Q: What does r2SCAN give for hydrogen at an interstitial site neighboring a substitutional nitrogen impurity at the oxygen site in sapphire (Al2O3) (remark: N_O–H_i(+4) may not be converged; the host may rearrange around N_O–H_i(+4))?
A: The binding energy E_b (N_O••• + H_i• → (N_O–H_i)••••, isolated defects minus complex) is -0.90 eV.

Task: estimate the r2SCAN result for the Ba3CrN3 (10-11) surface (P63/m) (outermost layer Ba, subsurface Ba and N).
Answer: Ba surface-atom displacement along the outward normal, referenced to the slab center -0.15 Å

Q: What does HSE06 give for interstitial H in Ba3SrZn2W2O12 (R3m) (remark: further charges may be stable)?
A: The (1+/0) CTL above the VBM is 3.90 eV, the (1+/0) CTL below the CBM is 0.58 eV, the (0/1-) CTL above the VBM is 4.45 eV and the (0/1-) CTL below the CBM is 0.04 eV.

Q: What does r²SCAN with HSE06 band edges give for a substitutional phosphorus impurity at the silicon site in garnet-type Ca3In2Si3O12 (optimal growth conditions for forming the defect) (remark: further charges may be stable)?
A: The formation energy with the Fermi level at midgap is -0.24 eV.

Task: estimate the DD-RSH-CAM result for a phosphorus vacancy in BeSiP2 (I-42d).
Answer: (1+/0) CTL above the VBM 1.13 eV, (1+/0) CTL below the CBM 0.81 eV, (0/1-) CTL above the VBM 1.78 eV and (0/1-) CTL below the CBM 0.16 eV

Q: What does HSE06 give for interstitial Li in 2H-WSe2 (P63/mmc)?
A: The (1+/0) CTL above the VBM is 1.46 eV and the (1+/0) CTL below the CBM is 0.06 eV.

Task: estimate the r²SCAN with HSE06 band edges result for Mg on Nd's site in Sr2NdTaO6 (P21/c) (in the growth that favours it most).
Answer: charge-state +1 formation energy (E_F at the VB maximum) 1.55 eV, charge-state 0 formation energy (E_F at the VB maximum) 2.02 eV and charge-state -1 formation energy (E_F at the VB maximum) 3.15 eV

Q: What does HSE06 give for the (001) surface of BaUO4 (Pbcm) (ending in BaO over O, from the bulk band edges)?
A: The ionization potential (IP) is 5.16 eV.

Q: What does r2SCAN give for a neutral gadolinium vacancy in GdInO3 (P63cm) (2a site (0, 0, 0), Gd-rich conditions)?
A: The E_f (unrelaxed) is 15.70 eV and the total magnetic moment change ΔM is 6 Bohr magnetons.

Q: What does r²SCAN with HSE06 band edges give for Ge vacancy in Mg2GeS4 (Pnma) (in the growth that favours it most) (remark: further charges may be stable)?
A: The charge-state -3 formation energy (E_F at the VB maximum) is 10.03 eV and the charge-state -4 formation energy (E_F at the VB maximum) is 13.10 eV.

Task: estimate the r²SCAN with HSE06 band edges result for a substitutional aluminum impurity at the zinc site in ordered Mg0.5Zn0.5S (P-4m2).
Answer: (1+/0) CTL above the VBM 3.75 eV and (1+/0) CTL below the CBM 0.06 eV

Q: What does r2SCAN give for the C14 Laves phase BaMg2 (10-11) surface (outermost layer Mg, subsurface Mg and Mg and, on the other side, outermost layer Ba, subsurface Ba and 2 Mg)?
A: The averaged surface energy E_surf is 0.59 J m⁻² and the mean direction-averaged surface stress (tensile positive) is 0.3 N/m.

Task: estimate the HSE06 result for the CsSbSe2 (010) surface (P21/c) (outermost layer a half layer of Se, subsurface Sb, Se, Cs, Cs, Se, Sb, 2 Se and Sb, from the bulk band edges).
Answer: EA 4.00 eV

Q: What does r²SCAN with HSE06 band edges give for Mg on Al's site in AlVO4 (P-1) (site 2i at 0.46 0.38 0.71) (remark: further charges may be stable)?
A: The 300 K emission peak width (FWHM) for capture of a CBM electron by the 0 charge state is 0.63 eV.

Task: estimate the HSE06 result for the BaYFe2O5 (102) surface (P4/mmm) (outermost layer a half layer of O, subsurface O and O, from the bulk band edges).
Answer: ionization potential (IP) 4.19 eV

Task: estimate the HSE06 result for Hf on In's site next to Ti on In's site in bixbyite In2O3 (Ia-3).
Answer: binding energy E_b (Fermi level at the host's own trapped hole's level, isolated defects minus complex) -0.24 eV, binding energy E_b (E_F at midgap, isolated defects minus complex) -0.24 eV, binding energy E_b (E_F at the CBM, isolated defects minus complex) -0.24 eV and binding energy E_b (neutral defects, isolated defects minus complex) -0.24 eV

Q: What does r2SCAN give for the ErZnTl (11-21) surface (P63/mmc) (outermost layer a half layer of Er, subsurface ZnTl)?
A: The direction-averaged surface stress (tensile positive) is 1.5 N/m.

Q: What does r2SCAN give for the (100) surface of Zr2TiAg (P4/mmm) (ending in 2 Zr over TiAg)?
A: The WF is 3.30 eV.

Q: What does r2SCAN give for the MgHfO3 (11-20) surface (R3c) (outermost layer a half layer of O, subsurface O, a half layer of O and Mg2Hf2)?
A: The E_surf is 1.85 J m⁻².

Q: What does r2SCAN give for the La3AlVS7 (11-20) surface (P63) (outermost layer La, subsurface LaS2)?
A: The La surface-atom displacement along the outward normal, referenced to the slab center is -0.36 Å.

Task: estimate the r²SCAN+rVV10 result for the SnMoO2 (001) surface (C2/m) (outermost layer a half layer of Sn, subsurface O).
Answer: WF 3.92 eV

Q: What does r2SCAN give for the LuRh3B (111) surface (Pm-3m) (outermost layer a half layer of B, subsurface LuRh3)?
A: The WF is 4.68 eV.

Q: What does r²SCAN with HSE06 band edges give for a sulfur vacancy in Zn4P6N12S (I-43m) (host decomposition products as atomic reservoirs) (remark: further charges may be stable)?
A: The charge-state +2 formation energy (E_F at the VB maximum) is -2.08 eV, the charge-state +1 formation energy (E_F at the VB maximum) is 0.84 eV, the charge-state 0 formation energy (E_F at the VB maximum) is 3.21 eV, the charge-state -1 formation energy (E_F at the VB maximum) is 7.51 eV and the charge-state -2 formation energy (E_F at the VB maximum) is 11.67 eV.

Q: What does HSE06 give for the Sr2NbO3N (001) surface (Cmcm) (outermost layer a half layer of ON, subsurface Sr2NbO2, from the bulk band edges)?
A: The ionization potential (IP) is 5.34 eV.

Task: estimate the r2SCAN result for Ca on Hf's site next to Sc on Hf's site in monoclinic HfO2 (P21/c) (remark: the host may rearrange around Ca_Hf–Sc_Hf(0); the host may rearrange around Ca_Hf–Sc_Hf(-1)).
Answer: (0/1-) CTL above the VBM 0.25 eV

Q: What does r2SCAN give for a self-localized hole in BeZnGe2As4 (I-4) (remark: no self-trapped carrier was found)?
A: The trapping energy is 0.00 eV.

Q: What does HSE06 give for a substitutional chlorine impurity at the oxygen site in monoclinic MgWO4 (4g site at (0.28, 0.39, 0.06)) (remark: further charges may be stable)?
A: The (1+/0) CTL above the VBM is 4.00 eV and the (1+/0) CTL below the CBM is 0.85 eV.

Q: What does HSE06 give for the (101) surface of Sr2NiMoO6 (I4/m) (ending in half a plane of Ni over O, from the bulk band edges)?
A: The EA is 2.12 eV.

Task: estimate the HSE06 result for a random solid solution of Ti0.925Ce0.075O2 (Pbca).
Answer: calculated bandgap energy 3.90 eV

Q: What does r²SCAN with HSE06 band edges give for Si on Al's site in Al3O3N (R-3m) (site 9d at 0.5 0 0.5, in the growth that favours it most) (remark: further charges may be stable)?
A: The charge-state +1 formation energy (E_F at the VB maximum) is -2.33 eV and the charge-state -1 formation energy (E_F at the VB maximum) is 8.93 eV.

Q: What does r²SCAN with HSE06 band edges give for a substitutional lithium impurity at the magnesium site in MgSeO4 (Cmcm) (host decomposition products as atomic reservoirs) (remark: further charges may be stable)?
A: The formation energy with the Fermi level at midgap is 0.50 eV.

Q: What does r²SCAN+rVV10 give for the (10-1) surface of C5H3ClCuNS (P21/c) (ending in H over SCl, H and C)?
A: The direction-averaged surface stress (tensile positive) is 0.0 N/m.